Simulation summary

| formula | space group | functional | largest principal effective mass of holes [m_0] | VB1–VB2 splitting at the VBM [eV] | smallest splitting between the lowest and next conduction bands near the conduction band minimum [eV] | smallest energy separation to the next band among states near the valence band maximum [eV] | average effective mass of the heavier carrier [m_0] |
|---|---|---|---|---|---|---|---|
| chalcopyrite ZnSiAs2 | I-42d | r2SCAN+rVV10 | 0.39 | 0.13 | 0.16 | 0.06 | 0.35 |